diamond-cubic Ge (Fd-3m), P on Ge's site next to interstitial O, at the measured lattice, charge +1, atom: Ge with 1 O at 1.84 Å and 3 Ge at 2.42 to 2.43 Å, 1.8 Å from the defect by DFT (r2SCAN) → Bader charge of Ge (ground state) 0.50 e, change in the Bader charge of Ge (from the perfect crystal) 0.50 e